{"compound": "Al2Si8C9O", "space_group": "Pmc21", "method": "r2SCAN+rVV10", "density [g/cc]": 3.20, "E_compound − E_competing phases [meV atom⁻¹]": 32, "cohesive energy [eV/atom]": 6.45}